DFT results

formula; system; functional; remark; total net spin on gallium atoms [electrons]; total net spin on magnesium atoms [electrons]; total net spin on oxygen atoms [electrons]; total net spin on scandium atoms [electrons]
magnesium monoxide; Sc_Mg–Ga_Mg pair, charge +1, spin 1/2, about C2v symmetry; PBEsol on HSE06 geometries; this charge is never the stable one; 0.34; 0.13; 0.53; 0.00